Calculated properties

CdZn4SeTe4 (Imm2) by HSEsol => calculated band gap Eg 1.8 eV
ZrV2Te6 (C2/m), free-standing 2D crystal, 2 layers by MS0 => calculated band gap Eg 0.0 eV
cuprite cuprous oxide (311), 6.4 Å film by HISS => calculated band gap Eg 2.4 eV [lab value: bulk Cu2O (Pn-3m): band gap = 2.2 eV (direct)]
SbSeO (C2), free-standing 2D crystal, 3 layers by HLE17 => calculated band gap Eg 1.8 eV
BaCuBi (I41md) by hybrid DFT (HSE06) (remark: doubtful) => calculated band gap Eg 0.3 eV
Zr2TaFe, (110)-oriented slab, about 9 Å thick, with Ru for the outermost Fe by HSEsol => calculated band gap Eg 0.0 eV
Sc3BC3 (P4/mmm) by hybrid DFT (HSE06) => calculated band gap Eg 0.0 eV
RuRh4Pt4 (I4/mmm) by r²SCAN+SOC => calculated band gap Eg 0.0 eV